CoNiCu2 [Imm2] by DFT (PBE) (remark: doubtful: it includes the strain energy of another functional's geometry) -> energy of formation 0.12 eV per atom
MgBi$_2$TiO$_6$ (magnesium bismuth titanium oxide) [R3, rhombohedral] by MACE-MPA-0 (machine-learned potential) -> energy of formation -2.24 eV per atom
Li-Au-Ag-Sn compound Li$_2$AuAgSn$_2$ [P-6m2, hexagonal] by RPBE+D3 -> energy of formation -0.26 eV per atom
AgS4Cl [I41/amd] by WC (remark: doubtful: the cell's symmetry or starting geometry may have kept it from a lower structure) -> energy of formation 0.22 eV per atom
Ga$_2$Al$_3$PAs$_4$ [I-4m2, tetragonal] by PET-OMat-S (machine-learned potential) -> energy of formation -0.44 eV per atom
InBP$_2$ [P-4m2, tetragonal] by PET-MAD-S 1.6 (machine-learned potential) -> energy of formation -0.04 eV per atom
Pt2Cu2Al [I4/mmm] by SevenNet-l3i5 (machine-learned potential) (remark: doubtful: it relaxed to a cell whose proportions differ from the given one's by over 8%) -> energy of formation -0.59 eV per atom
GeSb$_2$S$_2$Te$_2$ [R-3m, rhombohedral] by rev-vdW-DF2 -> energy of formation -0.09 eV per atom